Calculated properties

rev-vdW-DF2//r2SCAN+rVV10 predicts that the reaction Hf(NMe2)4 → Hf(NMe2)3* + NMe2* (Hf(NMe2)4 = tetrakis(dimethylamido)hafnium) at a full inhibitor layer of methanesulfonic acid (bound by MeSO3H → CH3SO3* + ½ H2; 5.7 per nm²), less one molecule per cell, on Ru (0001), bare (supercell area of 1.57 nm²) (remark: not checked against measurements; from a constrained structure, not a true saddle) has an E$_{TS}$ − E(separated reactants) of 3.82 eV, an activation barrier relative to the adsorbed state of 4.96 eV and a ΔE$_{TS}$ = E$_{TS}$(with inhibitor) − E$_{TS}$(without inhibitor), best site on each surface of 6.38 eV.